First-principles data

1. NiSi₂ (Fm-3m), V_Ni–C complex, C adjacent to 4 Si, counting the cost of creating the vacancy, diamond as C source, pure Ni as sink for the removed atom: RPBE on rescaled r2SCAN geometries (remark: not checked against measurements) heat of solution without zero-point correction 3.97 eV
2. Ti₂AlC (P6₃/mmc), Ga_{Ti}: DFT-r2SCAN (remark: not checked against measurements) heat of solution of gallium (references: bulk Ga and bulk Ti) 3.05 eV
3. NbN (P-6m2), Sb_{N}: optB86b-vdW on r2SCAN geometries (remark: not checked against measurements) dissolution energy of Sb with bulk Sb and N₂ as reference states 10.08 eV
4. a-TiSi₂O₆, one CH4 molecule, most stable site in a single supercell, center 3.2 Å from the nearest unperturbed host atom, shortest guest–host distance d(H–O) = 2.72 Å: rev-vdW-DF2 on r2SCAN+rVV10 geometries (remark: not checked against measurements; a learned potential made the glass) dissolution energy (referenced to the free gas, negative if favorable) -0.33 eV